DFT results

With r2SCAN+U, we obtain for Ca2MnVO6 (calcium manganese vanadium oxide) (P21/m) (remark: Some of its fitted couplings may be false, so none of these values can be relied on) a site-averaged Mn spin moment (incl. induced contributions) of 4 μB.
With DFT (r2SCAN), we obtain for CoIrO4 (cobalt iridium oxide) (Cmmm) a site-averaged Co spin moment (incl. induced contributions) of 1.87 μB.
With DFT (r2SCAN), we obtain for the Ti-Pd-Cu compound Ti2PdCu (Pmmm) a site-averaged Ti spin moment (incl. induced contributions) of 0.88 μB.
With r2SCAN+rVV10, we obtain for RbGd2Ag3Te5 (rubidium gadolinium silver telluride) (Cmcm) a site-averaged Gd spin moment (incl. induced contributions) of 7 μB.
With DFT (r2SCAN), we obtain for SrFeO2Br (C2/m) a site-averaged Fe spin moment (incl. induced contributions) of 4.79 μB.
With r2SCAN+U, we obtain for Na2Fe(HPO3)2 (Pnma) a site-averaged Fe spin moment (incl. induced contributions) of 4 μB.
With DFT (r2SCAN), we obtain for A-site-ordered perovskite NdCu3Ru4O12 a site-averaged Cu spin moment (incl. induced contributions) of 0.72 μB and a site-averaged Ru spin moment (incl. induced contributions) of 1.75 μB.
Calculations on SrMnGe (strontium manganese germanide) (P4/nmm) with DFT (r2SCAN) yield a site-averaged Mn spin moment (incl. induced contributions) of 4.54 μB.
Calculations on VSb2 (I4/mcm) with DFT (r2SCAN) (remark: With all its spins parallel, the crystal lies 68 meV per spin above this order in r2SCAN, which is far less than in the model. So its spins don't follow the model, and none of these values can be relied on) yield a site-averaged V spin moment (incl. induced contributions) of 1.91 μB.
Calculations on TlAgMnCl4 (thallium silver manganese chloride) (P21/m) with r2SCAN+U+rVV10 yield a site-averaged Mn spin moment (incl. induced contributions) of 5 μB.
With r2SCAN+U+rVV10, we obtain for Sr2MnBr6 (P21/c) a site-averaged Mn spin moment (incl. induced contributions) of 5 μB.
With DFT (r2SCAN), we obtain for ScCoGe (P-62m) a site-averaged Co spin moment (incl. induced contributions) of 1.18 μB.
With r2SCAN+U, we obtain for the Eu-Pd-Pb compound EuPdPb2 (Cmcm) a site-averaged Eu spin moment (incl. induced contributions) of 7.11 μB.
With r2SCAN+U, we obtain for K2PbNiO4 (C2) a site-averaged Ni spin moment (incl. induced contributions) of 2 μB.
Calculations on Y2CrNiSi2C (Cm) with DFT (r2SCAN) yield a site-averaged Cr spin moment (incl. induced contributions) of 1.46 μB.
With DFT (r2SCAN), we obtain for AgPtF4 (silver platinum fluoride) (I4/mcm) a site-averaged Pt spin moment (incl. induced contributions) of 1 μB.
With r2SCAN+U, we obtain for barium manganese fluoride (Cmc21) a site-averaged Mn spin moment (incl. induced contributions) of 5 μB.
With DFT (r2SCAN), we obtain for RbBa2Os3O12 (rubidium barium osmium oxide) (R-3m) a site-averaged Os spin moment (incl. induced contributions) of 0.33 μB.
With r2SCAN+U, we obtain for InGaVF6 (indium gallium vanadium fluoride) (P312) a site-averaged V spin moment (incl. induced contributions) of 3 μB.
Calculations on Ag2NiMn2S6 (silver nickel manganese sulfide) (C2/m) with DFT (r2SCAN) yield a site-averaged Ni spin moment (incl. induced contributions) of 1.72 μB and a site-averaged Mn spin moment (incl. induced contributions) of 2.99 μB.
Calculations on SrVO3 (strontium vanadium oxide) (P21/m) with r2SCAN+U yield a site-averaged V spin moment (incl. induced contributions) of 1 μB.
With r2SCAN+U, we obtain for Rb2Cu(CO3)2 (C2/m) a site-averaged Cu spin moment (incl. induced contributions) of 1 μB.
With r2SCAN+U, we obtain for CoFeO(BO3) warwickite (Pnma) a site-averaged Co spin moment (incl. induced contributions) of 3 μB and a site-averaged Fe spin moment (incl. induced contributions) of 5 μB.
Calculations on Ca6FeN5 (P63/mcm) with DFT (r2SCAN) yield a site-averaged Fe spin moment (incl. induced contributions) of 2.99 μB.